DFT results

r2SCAN on r2SCAN+rVV10 geometries gives a surface Hf atom (bonded to 3 O and 4 F, and to Cl of the adsorbate; 2.1 Å below the adsorbate-free surface's top heavy atom) beside intact adsorbed AlMe2Cl on surface-fluorinated (1̄11)-oriented monoclinic HfO₂ (fluorine areal density 18.3 nm⁻²) (at a coverage of 0.76/nm²) (remark: the surface is metastable, as it has a lower form; a bond of the surface opens; less sure, as electrons probably drifted into a level that the hole pulls down) a Bader charge of Hf (with the core hole, counting its charge) of 2.79 e.

DFT (r2SCAN) predicts that F trapped at a vacancy of N in Ti2AlN (P63/mmc) (F next to 6 Ti) (remark: rough, from a coarse k-mesh) has a relaxation volume of 1.0 Å³.

r2SCAN-D4//ωB97X-D3(BJ) gives the gas-phase dissociative ionization e⁻ + IrCp(vtms)(CO) → IrCp(vtms) + CO⁺ + 2 e⁻ (vtms: vinyltrimethylsilane) (remark: not checked against measurements) a thermochemical threshold energy at 0 K of 16.37 eV.

DD-RSH-CAM predicts that an interstitial iron atom in silicon carbodiimide nitride (Si₂CN₄) (Aea2) has a distance from the Fe atom to its nearest neighbour, N (charge +3) of 2.04 Å, a distance from the Fe atom to its nearest neighbour, N (charge +2) of 2.14 Å, a distance from the Fe atom to its nearest neighbour, N (charge +1) of 2.03 Å, a distance from the Fe atom to its nearest neighbour, C (charge -1) of 2.03 Å, a distance from the Fe atom to its nearest neighbour, C (charge -3) of 2.01 Å and a distance from the Fe atom to its nearest neighbour, C (charge -4) of 2.05 Å.

hybrid DFT (HSE06) predicts that W on Ga's site with added H near the interface of amorphous Al2O3 on β-Ga2O3(-201) (interface 1, 2.3 Å deep in β-Ga₂O₃) (remark: one site in one model; the passivant doesn't stay bonded at the defect; its depth differs with its charge; this method missed its lab check) has an isotropic W-183 hyperfine coupling of the atom with the most spin (charge state +1) of -131.1 MHz.

r2SCAN-D4//ωB97X-D3(BJ) predicts that the SiH₃⁻ + Mn(CO)₅ fragmentation channel in DEA to gaseous Mn(SiH₃)(CO)₅ (remark: not checked against measurements) has a thermochemical threshold energy at 0 K of 1.21 eV.

LC-ωPBE-D3(BJ)/SMD//B3LYP-D4 predicts that the H₂F₃⁻-induced splitting of the Si–N bond of the water-solvated silicon nitride cluster Si(NH₂)F₂-NHSiH₃ (extra explicit waters: 3, etchant: 1 M, mechanism: associative) (remark: this method missed its lab check) has a Gibbs energy of the reactant complex relative to the separated reactants (25 °C) of 32.2 kJ/mol, a Gibbs energy of the first transition state relative to the separated reactants (Si-F forms and H transfer, 25 °C) of 40.2 kJ/mol, a Gibbs energy of the first intermediate relative to the separated reactants (adduct, 25 °C) of 2.4 kJ/mol, a Gibbs energy of the second transition state relative to the separated reactants (3 H transfers, 25 °C) of 15.7 kJ/mol, a Gibbs energy of the second intermediate relative to the separated reactants (adduct, 25 °C) of -39.3 kJ/mol and a Gibbs energy of the third transition state relative to the separated reactants (Si-O forms, 25 °C) of -7.6 kJ/mol.

RPBE gives an ordered alloy with Pb substituting for 1 of 16 W atoms in tungsten (W) (Im3̄m) (uncharged W₁₅Pb ordered cell, symmetry Pm-3m, pulled along [100] under uniaxial stress) a true tensile stress (at 1% tensile strain) of 2.97 GPa, a true tensile stress (at 2.5% tensile strain) of 7.01 GPa, a true tensile stress (at 5% tensile strain) of 12.5 GPa, a true tensile stress (at 7.5% tensile strain) of 16.3 GPa, a true tensile stress (at 10% tensile strain) of 18.3 GPa and a true tensile stress (at 12.5% tensile strain) of 18.7 GPa.

LAK on r2SCAN geometries predicts that a Zn atom (bonded to 4 O at 1.92 to 2.06 Å) in In-Ga-Zn oxide (amorphous, 1:3:6 metal atomic ratio) (defect-free, melt-quenched sample 8) (remark: such values missed their lab check; a learned potential made the glass) has a quadrupole coupling C_Q of ⁶⁷Zn of -20.0 MHz.

LAK on r2SCAN geometries gives Be-doped 4H-SiC (P6₃mc, 1.3×10²¹ cm⁻³, 2.78% of Si sites substituted) (dopants: neutral and periodic, site: hexagonal, neighbors: 4 C, lattice: undoped r2SCAN, site symmetry: 3m, SOC: off) (remark: the same calculation in HSE06 missed its lab check; another form is close in energy, and other methods may prefer it) an optical effective mass (undoped host with as many holes in rigid bands) of 1.12 m_e and a unscreened plasma energy (undoped host with as many holes in rigid bands) of 1.82 eV.

PBEsol on HSE06 geometries gives an arsenic substitutional on gallium in gallium phosphide (GaP) (charge -1, spin 1/2, about C3v symmetry, nucleus: P with 4 Ga at 2.36 to 2.37 Å, 3.68 Å from the atom with the most spin, mean of 3 alike) (remark: a mean over unlike nuclei or directions) a net spin on the atom (in its Voronoi cell) of 0.007 electrons.

DFT (r2SCAN) predicts that an O atom (bonded to 3 In; 3.28 Å from the defect) at an O vacancy (charge 0; the missing O was bonded to 3 In and 1 Ga; nearest metals Ga at 1.6 Å, In at 2.1 Å, In at 2.3 Å, In at 2.6 Å and In at 3.2 Å) in amorphous In-Ga mixed oxide with a molar In-to-Ga ratio of 1:1 (remark: such values missed their lab check; a learned potential made the glass; the sign means little, as η is near 1) has a quadrupole coupling C_Q of ¹⁷O of -4.47 MHz and a field-gradient asymmetry η of 0.97.